Simulation summary

Ru-decorated Σ5 (310)[001] symmetric tilt GB in face-centred cubic Cu, substituting for Cu, 2.47 solute atoms per nm² by DFT (LDA) (remark: the functionals differ on the solute's moment) -> magnetic moment at the Ru solute site 0.00 μ_B
non-crystalline In–Ga–Zn oxide with [In]:[Ga]:[Zn] = 2:1:3, Ga atom (bonded to 5 O; 3.98 Å from the defect) at an O vacancy (charge 0; the missing O was bonded to 2 In and 2 Zn; nearest metals Zn at 1.6 Å, In at 1.7 Å, In at 2.4 Å, Zn at 2.4 Å and Zn at 3.7 Å) by HSE06 on r2SCAN geometries (remark: such values missed their lab check; a learned potential made the glass) -> C_Q(⁷¹Ga) -16.1 MHz
bare (110) face of tungsten, reaction Hf(NMe2)4 → C8H23HfN4* + H* (by C-H scission; Hf(NMe2)4 = tetrakis(dimethylamido)hafnium) at a full inhibitor layer of trimethoxy(phenyl)silane (bound by SiPh(OMe)3 → SiC9H13O3* + ½ H2; 1.3 per nm²), less one molecule per cell,, 1.48 nm² cell, gas at 10 Pa by transition-state theory on optB88-vdW//r2SCAN+rVV10 (remark: not checked against measurements; with estimated vibrations) -> kB T² d ln k/dT for the reaction from the adsorbed state at 250 °C 0.45 eV, log k (base 10, k in s⁻¹) for the surface reaction from the adsorbed state at 250 °C 8.8, lg(k_rev/s⁻¹), T = 250 °C 0.2, log10 of the fraction of impinging molecules that react at 250 °C 0.0
(10-12)-oriented trigonal Ni2Al3 surface (space group P-3m1, #164), outer planes as cut: Al/AlNi/AlNi/Al at depths of 0.0/0.7/1.3/2.0 Å, axes: 4.0 × 4.0 × 4.9 Å by RPBE//rev-vdW-DF2 (remark: not checked against measurements) -> specific surface energy (at mid-range chemical potentials) 1.70 J/m^2
cubic ZrN (space group Fm-3m, #225), C interstitial defect, most stable site, C takes a site of N and pushes that atom out, C next to 1 N, host N displaced off the lattice sites, C taken from diamond by r2SCAN+rVV10 on rescaled r2SCAN geometries (remark: not checked against measurements) -> energy of solution ΔE_sol (ZPE not included) 4.05 eV
rocksalt-structured AlN with substitutional Gd at a cation fraction of 25%, stress-free, one quasi-random Al36Gd12N48 cell by DFT-PBEsol (remark: the same calculation in r2SCAN+rVV10 missed its lab check) -> total energy difference with respect to the wurtzite phase 314.6 meV per formula unit
the gas-phase dissociative ionization e⁻ + AlMe(CF3) → Al(CF3)⁺ + CH3 + 2 e⁻ by CCSD(T)//ωB97X-D3(BJ) (remark: not checked against measurements) -> 0 K thermochemical threshold energy 10.58 eV
Cl-adsorbed GaAs(110) (θ = 1.5 Cl/nm², initially adsorbate-free surface), reaction HCl(g) → Cl(surface) + 1/2 H2(g), 1.35 nm² cell by RPBE//r2SCAN+rVV10 (remark: r2SCAN+rVV10 missed its lab check on metals) -> mean energy of reaction for building up this coverage from zero -0.37 eV
gas-phase dissociation InMeBr2⁻ → InMeBr + Br⁻ by ωB97M-V//ωB97X-D3(BJ) (remark: not checked against measurements) -> energy of dissociation at 0 K 1.81 eV
hexagonal Lu3Ni8Al (space group P63/mmc, #194), r2SCAN structure by r2SCAN + Boltzmann transport with a constant mean free path (remark: this method missed its lab check; the bands' parts of the mean Hall coefficient nearly cancel, so unequal scattering could change even its sign) -> low-field ordinary Hall constant at 295 K for a field applied along the a direction (positive if hole-like) -0.876 ×10⁻¹⁰ m³/C, low-field ordinary Hall coefficient RH at 295 K for B ∥ c 12.4 ×10⁻¹⁰ m³/C, ordinary RH at 295 K (low-field limit, directional average, negative if electron-like) 3.55 ×10⁻¹⁰ m³/C
orthorhombic ZrO2 (space group Pca21, #29), Mg interstitial defect by hybrid DFT (HSE06) -> Mg–O nearest-neighbour bond length for charge +2 1.89 Å, Mg–O nearest-neighbour bond length for charge 0 1.92 Å
amorphous Si3N4 with NH2 and NH surface densities of 4.3 and 4.3 nm⁻², respectively, Cl atom (bonded to Cl, and to N of the surface) of intact adsorbed Cl2, coverage 0.86 per nm² by r2SCAN on r2SCAN+rVV10 geometries (remark: one small patch, and a learned potential made the glass; the surface is metastable, as it has a lower form) -> Bader charge on Cl in the ground state -0.02 e